{"compound": "zircon-type ZrSiO4", "method": "revTPSS", "length of lattice vector a [Å]": 6.651, "unit cell dimension c [Å]": 6.002, "measured": "a = 6.604, c = 5.979 Å (zircon, 298 K, X-ray diffraction)"}